HSE06 run on chalcopyrite copper gallium disulfide, Au_Ga defect, 12.5% Au substitution (remark: doubtful) finished: total spin moment ms of the cell = 0.000 μB